crystal, symmetry, case, theory, remark, energy of substitution [eV]
MgZnSSe, P3m1, "Cl substituting for S (next to 4 Zn), 1 in 12", DFT (r2SCAN), doubtful: it includes the strain energy of another functional's geometry, 1.58
BiVS4, P-6m2, "Pb substituting for Bi, 1 in 4", PBE+D3(BJ), -, 0.29
KPt2S3, R-3m, "Se substituting for S, 1 in 12", DFT (r2SCAN), -, 0.16
orthorhombic NbPt2Si3, "Pmc21, #26", "As_Si defect (next to 1 Nb, 5 Pt and 2 Si), on 1 of 12 sublattice sites", r²SCAN+D3(BJ)-ATM+SOC, doubtful: it includes the strain energy of another functional's geometry, 0.59
monoclinic molybdenum monoboride, "C2/c, #15", "Mn_Mo defect, on 1 of 14 sublattice sites", DFT-PBEsol, -, 0.42
TiSi, Cmmm, "Hf substituting for Ti, 1 in 16", PET-MAD-S 1.6 (machine-learned potential), -, 0.36
monoclinic Si5C, "C2/m, #12", "Mg_Si defect (site 1 of 5), on 1 of 20 sublattice sites", PET-OMAD-S (machine-learned potential), -, 1.17
Sc3InN4, Pmmm, "Cd substituting for In, 1 in 4", DFT-PBE, -, 1.56
CdMg5Te6, C2, "Al substituting for Mg (site 3 of 3), 1 in 15", DFT (LDA), -, 1.31
zinc-blende gallium mononitride, -, "Sn_N defect, on 1 of 27 sublattice sites", DFT-PBEsol, doubtful: it includes the strain energy of another functional's geometry, 7.39
rhombohedral scandium orthoaluminate, "R3c, #161", "Sn_Al defect, on 1 of 8 sublattice sites", DFT (r2SCAN), -, 7.05
B1 zirconium(III) nitride, -, "O_N defect, on 1 of 16 sublattice sites", DFT-PBE, doubtful: it includes the strain energy of another functional's geometry, -1.18
CrVO4-type iron orthovanadate, -, "Sn_V defect, on 1 of 6 sublattice sites", DFT-PBE, not the ground state; doubtful, 4.68
β-trisilicon tetranitride, -, "Sb_Si defect, on 1 of 12 sublattice sites", MACE-MPA-0 (machine-learned potential), -, 5.70
Ga3AlO6, Cm, "N substituting for O (site 2 of 6), 1 in 18", DFT (r2SCAN), doubtful: it includes the strain energy of another functional's geometry, 4.34
tetragonal Ti2HfCN2, "I4/mmm, #139", "Pb_Ti defect, on 1 of 10 sublattice sites", MACE-MPA-0 (machine-learned potential), -, 6.74
trigonal ordered Sn0.4Si0.6C, "P3m1, #156", "B_C defect (site 5 of 5), on 1 of 15 sublattice sites", PET-OMat-S (machine-learned potential), -, 1.05
orthorhombic Mg2Hg2SeS3, "Fmm2, #42", "Sb_S defect (site 1 of 2), on 1 of 12 sublattice sites", DFT (r2SCAN), -, 2.75
monoclinic dialuminum trisulfide, "Cc, #9", "N_S defect (site 3 of 3), on 1 of 18 sublattice sites", DFT-PBE, -, 2.50
trigonal GaAl2Sb3, "P3m1, #156", "P_Sb defect (next to 1 Al and 3 Ga), on 1 of 12 sublattice sites", PET-OMat-S (machine-learned potential), -, -0.28
rhombohedral PtAu4, "R-3m, #166", "Zn_Pt defect, on 1 of 7 sublattice sites", SevenNet-l3i5 (machine-learned potential), -, -0.74
tetragonal CuHf2Sb3, "P-4m2, #115", "Zn_Cu defect, on 1 of 4 sublattice sites", DFT-PBE, -, -0.24
Sn2SeO3, R-3m, "P substituting for Se, 1 in 4", DFT (LDA), doubtful: it includes the strain energy of another functional's geometry, 2.33
zirconium sulfocarbide MAX phase, -, "P_C defect, on 1 of 8 sublattice sites", SevenNet-0 (machine-learned potential), -, -0.33